Simulation summary

TaN (space group P-6m2), WC-type structure, in biaxial tension in (0001), equal strains in the plane, free along its normal / RPBE (remark: past the first instability in r2SCAN) / in-plane Cauchy stress (σ1 + σ2)/2 under 16% biaxial strain 59.0 GPa / in-plane Cauchy stress (σ1 + σ2)/2 under 18% biaxial strain 60.2 GPa / in-plane Cauchy stress (σ1 + σ2)/2 under 20% biaxial strain 60.7 GPa / in-plane Cauchy stress (σ1 + σ2)/2 under 22% biaxial strain 60.4 GPa / in-plane Cauchy stress (σ1 + σ2)/2 under 24% biaxial strain 59.6 GPa / in-plane Cauchy stress (σ1 + σ2)/2 under 26% biaxial strain 58.4 GPa
cobalt disilicide (CoSi2) (space group Fm-3m), CaF2-type, (110) biaxial tension, equal in-plane strains, zero out-of-plane normal stress / DFT-PBEsol (remark: past the first instability in r2SCAN) / in-plane Cauchy stress (σ1 + σ2)/2 under 14% biaxial strain 15.6 GPa